DFT results

hydroxylated m-HfO₂(1̄11) with singly coordinated and bridging OH at 2.3 and 2.3 per nm² respectively, after HCl adsorption of 6.1 per nm² (1.31 nm² cell) was studied in r2SCAN+rVV10, where its average Bader charge, before surface modification, on surface Hf atoms that receive 1 added Cl equals 2.71 e, its mean Bader charge of surface Hf bonded to 1 added Cl, after modification equals 2.71 e, its average initial length of the Hf–O back bonds left unbroken by the modification, for surface Hf atoms that bond to 1 added Cl equals 2.117 Å and its mean interatomic distance along intact Hf–O back bonds in the modified surface, for surface Hf binding 1 added Cl equals 2.142 Å.